Q: What does PBEsol ΔSCF on r²SCAN+rVV10 geometries give for a surface Mo atom (bonded to 10 Mo, and to 2 Cl of the adsorbate; 0.1 Å above the adsorbate-free surface's top heavy atom) beside the adsorbed product of the step MoCl5 → MoCl4* + Cl* on clean Mo(110) (at a coverage of 0.89/nm²) (remark: its lab check passed, but had no case like this; the product may have lower forms)?
A: The molybdenum 3d5/2 electron binding energy below the Fermi level after calibration against a single experimental peak is 227.75 eV and the ΔEB(Mo 3d5/2) relative to the substrate line is -0.15 eV.